First-principles data

Crystal	System	Theory	Remark	Energy relative to the bulk rutile (P42/mnm) phase and free H2O at 0 K [meV per cation]	Energy of the crystal that it was cut from relative to the bulk rutile (P42/mnm) phase [meV per cation]
6-cation-layer free-standing (001) slab of α-PbO2-structured GeO2 (Pbcn)	indices based on a 4.3 × 5.3 × 4.8 Å unit cell, 2×1 supercell, coverage of 2 H2O per 46 Å² on each side	one-shot HSE06 on r2SCAN+rVV10 orbitals and geometries	not checked against measurements	223.0	115
a free-standing (111) film of 4 cation layers cut from brookite (Pbca) TiO2	indexed on a 9.2 × 5.4 × 5.1 Å cell, with 4 H2O taken up on each face per 74 Å² cell	r2SCAN on r2SCAN+rVV10 geometries	not checked against measurements; these methods wrongly put other TiO2 phases below rutile	-36.1	-28.7